With HSE, we obtain for the (La(Hf)–Mg(Hf)) defect complex in orthorhombic HfO2 in #29 (charge 0, spin 1/2, about C1 symmetry, nucleus: Hf with 7 O at 2.03 to 2.26 Å, 2.11 Å from the atom with the most spin) (remark: the electron may be partly the host's own; the isotropic part lacks core polarization) an isotropic hyperfine coupling constant of ¹⁷⁷Hf of -20.6 MHz and a dipolar ¹⁷⁷Hf hyperfine coupling constant T (A∥ = a_iso + 2T) of -0.76 MHz.